formula; space group; method; remark; result; experimental value
SrRuN3; P2/m; r2SCAN; -; "max. phonon frequency 1644 cm^-1; average phonon frequency 389 cm^-1; Debye temperature from the first moment of the phonon density of states 746 K; maximum phonon gap 657 cm^-1; energy of zero-point lattice vibrations 72.3 meV per atom; constant-volume specific heat capacity at 298 K 0.410 J g⁻¹ K⁻¹"; -
CaCuP; P63/mmc; r2SCAN; may be too low, without LO-TO splitting; max. phonon frequency 344 cm^-1; -
SiO2; C222; r2SCAN; -; "max. phonon frequency 1278 cm^-1; frequency of the highest longitudinal optical (LO) mode at the Γ point 1277 cm^-1; average phonon frequency 564 cm^-1; Debye temperature from the first moment of the phonon density of states 1083 K; maximum phonon gap 241 cm^-1; energy of zero-point lattice vibrations 105.0 meV per atom"; SiO2 (amorphous): Debye temperature 494 K (from elastic constants, calculated from average sound velocity)
EuPSe3; P21/c; r²SCAN+rVV10; -; "max. phonon frequency 473 cm^-1; average phonon frequency 171 cm^-1; Debye temperature from the first moment of the phonon density of states 329 K; maximum phonon gap 140 cm^-1; energy of zero-point lattice vibrations 31.8 meV per atom; constant-volume specific heat capacity at 298 K 0.274 J g⁻¹ K⁻¹"; -